Calculated properties

Crystal & Space group & System & Theory & Remark & Result & measured \\
\hline
Cd$_{5}$MgTe$_{6}$ & P3m1, #156 & - & PBEsol & - & computed E$_{g}$^dir 0.857 eV & - \\
GaAl2BN4 & I-42m & at 9 GPa & r2SCAN & - & relative change in volume ΔV/V$_{0}$ -3.446 % & - \\
Fe$_{2}$Mn$_{3}$ & P4/mmm, #123 & - & PET-OMat-S (machine-learned potential) & - & formation energy from the elements 0.07 eV per atom & - \\
pyrite-type MgSe$_{2}$ & - & - & PET-OMAD-S (machine-learned potential) & - & mean atomic volume 22.1 Å3/atom & - \\
CoGe$_{2}$ & Fm$\bar{3}$m, #225 & - & HISS & - & computed E$_{gap}$ 0.00 eV & CoGe2 (phase not stated): band gap 0 eV (metallic, no gap) \\
GeSb$_{2}$Se$_{5}$Sn & R3m, #160 & - & LDA & - & mean atomic volume 25.4 Å3/atom & - \\
AgRbSi$_{2}$ & P4/mmm, #123 & - & PBEsol & doubtful & average electronic part of the relative permittivity 5.242; static refractive index n(0) averaged over directions 2.289 & - \\
Bi$_{2}$O$_{6}$PbSn & R3, #146 & - & r2SCAN & - & hole eff. mass (directional harmonic avg.) 1.347 m₀ & - \\